Calculated properties

[DFT (PBEsol)] monoclinic BaSrRu2Rh4In8 (space group P2/m, no. 10): formation energy = -0.28 eV/atom
[HSE06+D3(BJ)] monoclinic HfZr2VTe8 (space group P2/m, no. 10): formation energy = -0.90 eV/atom
[SevenNet-l3i5 (machine-learned potential)] hexagonal Sr9Te2SeC9 (space group P-62m, no. 189): formation energy = -0.59 eV/atom
[MS0] monoclinic In3S4 (space group C2/m, no. 12): formation energy = -0.51 eV/atom
[r2SCAN+rVV10] triclinic C52H46O4 (space group P-1, no. 2) (remark: doubtful: the cell isn't fully relaxed): formation energy = -0.08 eV/atom
[GAM] orthorhombic Ce2O2Cl5 (space group Cmmm, no. 65) (remark: doubtful: it includes the strain energy of another functional's geometry): formation energy = -1.87 eV/atom
[DFT (r2SCAN)] Mn4GaAl (space group Cmmm) (remark: doubtful: a missing or small moment may come from starting with too little spin, or none): formation energy = 0.10 eV/atom
[DFT (PBEsol)] orthorhombic Sc2SSe2 (space group Immm, no. 71): formation energy = -1.77 eV/atom
[DFT-LDA] trigonal TiMoReS6 (space group P3m1, no. 156) (remark: doubtful: it includes the strain energy of another functional's geometry): formation energy = -0.95 eV/atom
[DFT (PBEsol)] FeCoPtAu5 (space group Pmm2): formation energy = 0.13 eV/atom
[DFT (r2SCAN)] tetragonal Fe2Ni12AlGa (space group I4/mmm, no. 139) (remark: doubtful: it includes the strain energy of another functional's geometry): formation energy = -0.24 eV/atom
[rev-vdW-DF2] HfTiSnS6 (space group Cm): formation energy = -1.19 eV/atom
[rSCAN] tetragonal Rb2SCl4 (space group I4/mmm, no. 139): formation energy = -1.34 eV/atom
[DFT (PBEsol)] orthorhombic ordered SnS0.6Se0.4 (space group Immm, no. 71): formation energy = -0.46 eV/atom
[PET-OMat-S (machine-learned potential)] orthorhombic Y4AsSb2Se (space group Imma, no. 74), Imma site ordering, fraction of unlike pairs = 46%: formation energy = -1.43 eV/atom
[DFT (PBEsol)] orthorhombic ordered MgSb0.5P1.5 (space group Cmc21, no. 36): formation energy = -0.19 eV/atom